Computed values

When an O atom (in C4H10AlO; bonded to C and Al, and to Hf of the surface) of reacted AlMe2(OiPr) (split into C4H10AlO (on Hf and O) and CH3 (on Hf)) on bare monoclinic HfO2(001) (coverage 0.95 per nm²) is calculated with r2SCAN ΔSCF on r2SCAN+rVV10 geometries (remark: its lab check passed, but had no case like this; the surface is metastable, as it has a lower form; other products may be lower), the O 1s core ionization energy (relative to the vacuum level of the surface with no adsorbate, calibrated using one experimental peak) is 537.41 eV, the E_B(O 1s) − E_B(substrate O 1s) is 1.36 eV, the initial-state term of ΔE_B(O 1s) relative to the substrate line is 0.62 eV and the final-state relaxation term in BE(O 1s) − BE(substrate O 1s) is 0.74 eV.
We ran rev-vdW-DF2 on the conversion of Al(N(CH₃)₂)2 and Ti(CH₃)Cl₃ into Al(N(CH₃)₂)2Cl and Ti(CH₃)Cl₂ (all adsorbed) on the aluminum-terminated (110) face of Al₃Ti (remark: this method puts whole depositions too far uphill) and found that its reaction energy with each species adsorbed separately is 0.07 eV.
We ran transition-state theory on RPBE//r2SCAN+rVV10 on the reaction GaCl2* → GaCl* + Cl* (decomposition of an adsorbed fragment; the group's Cl moves to a surface Al atom that is three or more bonds from its site, and its Ga atom bonds to a surface N atom that is two bonds from its site) at two bonded surface atoms (Al-H and N-GaCl2) on (101̄0)-oriented AlN surface, otherwise free of adsorbates (1.23 nm² supercell) (remark: r2SCAN+rVV10 missed its lab check on barriers; the surface rearranged as it relaxed) and found that its base-10 logarithm of the first-order rate constant in s⁻¹ from the initial state at 1100 °C is 12.3, its base-10 logarithm of the first-order rate constant in s⁻¹ from the initial state at 1350 °C is 12.3 and its base-10 logarithm of the first-order rate constant in s⁻¹ from the initial state at 1600 °C is 12.4.
When the aqueous cleavage of the Si-N bond of Si(NHSiH3)2F-NHSiH3 (a cluster model of silicon nitride) by HF with H3PO4 (3 further explicit waters, etchant at 1 mol/L, its parts already together, associative path) is calculated with LC-ωPBE-D3(BJ)/SMD//B3LYP-D4 (remark: this method missed its lab check; no saddle was found, so a constrained structure stands in for it), the G(TS1) − G(separated reactants) for Si–F formation at 25 °C is 37.8 kJ mol⁻¹.
We ran hybrid DFT (HSE06) on O interstitial in amorphous In-Ga-O (In:Ga = 1:1) (per-site values, averaged) (remark: a learned potential made the glass; not checked against measurements; it may sooner change its charge at most sites; a lower hop is often missed) and found that its lowest single-hop barrier (charge 0, the O-O bond passes to another pair of O) is 1.24 eV.
When Y-site Al next to an O vacancy (AlY–VO) in cubic Y₂O₃ (most stable geometry for each charge state) is calculated with DD-r2SCAN (remark: its two charges lie on unlike sites or axes; not checked against measurements), the transition level ε(0/+) measured from the VBM is 5.34 eV, the linear pressure coefficient of ε(+1/0) − E_VBM is 39 meV/GPa and the d(E_C − E_T)/dp, +1/0 level is -9 meV/GPa.
We ran rev-vdW-DF2 on TiCl₄ on Al-terminated γ-TiAl(110) with 8.8 H nm⁻² preadsorbed (surface cell area 1.37 nm²) and found that its net charge of the adsorbed species by Bader analysis is -1.75 e, its ΔΦ_ads is 0.76 eV and its highest harmonic vibrational frequency of the adsorbate is 307 cm⁻¹.
When I on a lattice site (ISi) in diamond cubic Si (Fd3̄m) (charge state +2, 1 unpaired electron, free-carrier scattering neglected, defect concentration 1 × 10²⁰ cm⁻³) is calculated with r2SCAN + T-matrix and Boltzmann transport (remark: this method missed its lab check on dopants that give free carriers; leaves out scattering by the defect's spin or reorientation), the average rate of phonon scattering by defects at 1 THz is 1.0 ns⁻¹, the average rate of phonon scattering by defects at 1.5 THz is 9.6 ns⁻¹, the average rate of phonon scattering by defects at 2 THz is 260 ns⁻¹, the average rate of phonon scattering by defects at 3 THz is 160 ns⁻¹, the average rate of phonon scattering by defects at 4 THz is 170 ns⁻¹ and the average rate of phonon scattering by defects at 6 THz is 120 ns⁻¹.
We ran LAK with a full core hole on r2SCAN geometries on an O atom (neighbours Zn at 1.87 Å (which has 3 O), Zn at 1.96 Å (4 O), Zn at 1.97 Å (5 O), In at 2.26 Å (5 O); 2.96 Å from the defect) at an O vacancy (charge +2; the missing O was bonded to 1 Ga and 2 Zn; nearest metals Zn at 2.4 Å, Zn at 2.5 Å, Ga at 3.0 Å, Zn at 3.1 Å and Ga at 3.3 Å) in amorphous In-Ga-Zn oxide (In:Ga:Zn = 1:1:2) (1 eV broadening, energy scale calibrated to ZnO's measured peak) (remark: such values missed their lab check; a learned potential made the glass) and found that its O K-edge absorption onset at a cross section of 0.25 Mb is 531.45 eV, its O K-edge XAS centroid (528–548 eV) is 538.76 eV, its O K-edge XANES peak energy (peak 1 of 3) is 534.7 eV, its energy of the 2nd of 3 peaks in the O K-edge XANES is 539.8 eV and its photon energy at the 3rd of 3 O K-edge absorption maxima is 544.2 eV.
When a Zn atom (bonded to 4 O at 1.99 to 2.09 Å) in amorphous 2:1:2 indium-gallium-zinc oxide (quenched sample no. 5, free of defects) is calculated with r2SCAN with semicore states (remark: such values missed their lab check; a learned potential made the glass), the electric quadrupole interaction constant C_Q(⁶⁷Zn) is -11.9 MHz.
We ran RPBE on r2SCAN geometries on Nb on Al's site in NiAl (Pm-3m) (rich limits set by the pure elements or spontaneous vacancies, ignoring other compounds) (remark: not checked against measurements) and found that its dissolution energy of Nb from bulk Nb (Ni-rich) is 0.12 eV and its dissolution energy of Nb from bulk Nb (Al-rich) is 1.16 eV.
When wurtzite GaN with Li on 4.17% of the cation sites and Ta on 4.17% of the cation sites (stress-free, one quasi-random Ga44Li2Ta2N48 cell) is calculated with r2SCAN+rVV10, the mean q_B(Ga) is 1.67 e, the mean q_B(Li) is 0.88 e, the mean q_B(Ta) is 2.52 e and the mean q_B(N) is -1.67 e.